- yttrium platinum antimonide (YPtSb) [F-43m]: r2SCAN with spin-orbit coupling electronic band gap (r2SCAN meta-GGA, SOC included) 0.34 eV